Q: What does r²SCAN give for substitutional lithium on the hafnium site in monoclinic hafnia (P2_1/c) (total magnetization (μB): 1 for q = -2, 0 for q = -3) (remark: one charge is never the lowest (negative U); such values missed their lab check)?
A: The effective phonon energy (charge -2, along the -2/-3 configuration coordinate) is 26 meV, the relaxation energy (charge -3, from the geometry of charge -2) is 1.21 eV, the Huang Rhys factor (charge -3, from the geometry of charge -2) is 30, the effective phonon energy (charge -3, along the -2/-3 configuration coordinate) is 35 meV and the emission width at 0 K (electron capture at charge -2) is 0.57 eV.

Task: estimate the DD-r²SCAN result for a lanthanum-site vacancy in hexagonal lanthana (μ_tot(q = 0) = 1 μB, μ_tot(q = -1) = 0 μB, q = -1 in a metastable atomic configuration) (remark: the same atoms are lower as another defect; such values missed their lab check).
Answer: effective phonon energy (charge 0, along the 0/-1 configuration coordinate) 27 meV, relaxation energy (charge -1, from the geometry of charge 0) 1.58 eV, Huang Rhys factor (charge -1, from the geometry of charge 0) 48, effective phonon energy (charge -1, along the 0/-1 configuration coordinate) 30 meV and emission width at 0 K (electron capture at charge 0) 0.55 eV

Task: estimate the HSE06 result for substitutional gallium on the aluminum site in α-aluminum oxide (R-3c) (total magnetization (μB): 1 for q = +1, 0 for q = 0) (remark: such values missed their lab check).
Answer: effective phonon energy (charge +1, along the +1/0 configuration coordinate) 44 meV, relaxation energy (charge 0, from the geometry of charge +1) 1.60 eV, Huang Rhys factor (charge 0, from the geometry of charge +1) 25, effective phonon energy (charge 0, along the +1/0 configuration coordinate) 56 meV and emission width at 0 K (electron capture at charge +1) 0.80 eV

Task: estimate the HSE06 result for substitutional sulfur on the oxygen site in alpha-quartz silicon dioxide (total magnetization (μB): 0 for q = +2, 1 for q = +1) (remark: it has rearranged away from the named sites; the same atoms are lower as another defect; one vibration describes it poorly; such values missed their lab check).
Answer: effective phonon energy (charge +2, along the +2/+1 configuration coordinate) 39 meV, Huang Rhys factor (charge +1, from the geometry of charge +2) 200, effective phonon energy (charge +1, along the +2/+1 configuration coordinate) 17 meV and emission width at 0 K (electron capture at charge +2) 0.77 eV

Q: What does HISS give for interstitial F in wurtzite GaN (P63mc) (net spin 1 μB at charge 0 and 0 μB at charge -1) (remark: one charge is never the lowest (negative U); such values missed their lab check)?
A: The effective phonon energy (charge 0, along the 0/-1 configuration coordinate) is 21 meV, the relaxation energy (charge -1, from the geometry of charge 0) is 2.04 eV, the Huang Rhys factor (charge -1, from the geometry of charge 0) is 48, the effective phonon energy (charge -1, along the 0/-1 configuration coordinate) is 40 meV and the emission width at 0 K (electron capture at charge 0) is 0.39 eV.

Task: estimate the HSE06 result for fluorine in an interstitial position in monoclinic zirconium dioxide (μ_tot(q = 0) = 1 μB, μ_tot(q = -1) = 0 μB, q = 0 in a metastable atomic configuration) (remark: such values missed their lab check).
Answer: effective phonon energy (charge 0, along the 0/-1 configuration coordinate) 36 meV, relaxation energy (charge -1, from the geometry of charge 0) 1.64 eV, Huang Rhys factor (charge -1, from the geometry of charge 0) 38, effective phonon energy (charge -1, along the 0/-1 configuration coordinate) 39 meV and emission width at 0 K (electron capture at charge 0) 0.65 eV

Task: estimate the HSE06 result for a nitrogen-on-silicon antisite defect in β-silicon nitride (total magnetization (μB): 1 for q = +2, 0 for q = +1) (remark: a lower electronic state was found; one vibration describes it poorly; such values missed their lab check).
Answer: effective phonon energy (charge +2, along the +2/+1 configuration coordinate) 45 meV, Huang Rhys factor (charge +1, from the geometry of charge +2) 20, effective phonon energy (charge +1, along the +2/+1 configuration coordinate) 62 meV and emission width at 0 K (electron capture at charge +2) 0.41 eV

Q: What does HSE06 give for substitutional silicon on the phosphorus site in zinc-blende indium(III) phosphide (total magnetization (μB): 1 for q = 0, 0 for q = -1) (remark: such values missed their lab check)?
A: The effective phonon energy (charge 0, along the 0/-1 configuration coordinate) is 13 meV, the relaxation energy (charge -1, from the geometry of charge 0) is 0.17 eV, the Huang Rhys factor (charge -1, from the geometry of charge 0) is 8.4, the effective phonon energy (charge -1, along the 0/-1 configuration coordinate) is 18 meV and the emission width at 0 K (electron capture at charge 0) is 0.15 eV.

Q: What does DD-r²SCAN give for substitutional lithium on the zinc site in InGaZnO4 (IGZO) (P2/m) (ordered cations, spin moment of 2 μB in the +1 charge state and 1 μB in the 0 charge state) (remark: such values missed their lab check)?
A: The effective phonon energy (charge +1, along the +1/0 configuration coordinate) is 29 meV, the relaxation energy (charge 0, from the geometry of charge +1) is 1.33 eV, the Huang Rhys factor (charge 0, from the geometry of charge +1) is 36, the effective phonon energy (charge 0, along the +1/0 configuration coordinate) is 33 meV and the emission width at 0 K (electron capture at charge +1) is 0.54 eV.

Q: What does HSE06 give for an oxygen interstitial in bixbyite indium(III) oxide (total magnetization (μB): 1 for q = +1, 0 for q = 0) (remark: such values missed their lab check)?
A: The effective phonon energy (charge +1, along the +1/0 configuration coordinate) is 32 meV, the relaxation energy (charge 0, from the geometry of charge +1) is 1.53 eV, the Huang Rhys factor (charge 0, from the geometry of charge +1) is 38 and the effective phonon energy (charge 0, along the +1/0 configuration coordinate) is 38 meV.

Q: What does HISS give for substitutional lithium on the zinc site in wurtzite zinc(II) oxide (P6_3mc) (total magnetization (μB): 1 for q = 0, 0 for q = -1) (remark: this level is far from its measurements; such values missed their lab check)?
A: The effective phonon energy (charge 0, along the 0/-1 configuration coordinate) is 26 meV, the relaxation energy (charge -1, from the geometry of charge 0) is 1.33 eV, the Huang Rhys factor (charge -1, from the geometry of charge 0) is 36, the effective phonon energy (charge -1, along the 0/-1 configuration coordinate) is 34 meV and the emission width at 0 K (electron capture at charge 0) is 0.50 eV.

Q: What does HSE06 give for zinc on a lattice site in silicon-I (total magnetization (μB): 2 for q = 0, 1 for q = -1) (remark: the spin is unsure; such values missed their lab check)?
A: The effective phonon energy (charge 0, along the 0/-1 configuration coordinate) is 19 meV, the relaxation energy (charge -1, from the geometry of charge 0) is 0.14 eV, the Huang Rhys factor (charge -1, from the geometry of charge 0) is 5.9 and the effective phonon energy (charge -1, along the 0/-1 configuration coordinate) is 24 meV.

Q: What does HSE06 give for nickel on a lattice site in diamond-cubic germanium (Fd-3m) (total magnetization (μB): 2 for q = 0, 1 for q = -1) (remark: the spin is unsure; such values missed their lab check)?
A: The effective phonon energy (charge 0, along the 0/-1 configuration coordinate) is 7 meV, the relaxation energy (charge -1, from the geometry of charge 0) is 0.13 eV, the Huang Rhys factor (charge -1, from the geometry of charge 0) is 13 and the effective phonon energy (charge -1, along the 0/-1 configuration coordinate) is 11 meV.